DFT results

When cubic ordered Mg0.75Zn0.25O in P-43m, No. 215 (-1.5% biaxial strain parallel to (001)) is calculated with PBE+D3(BJ), the computed electronic band gap is 2.58 eV.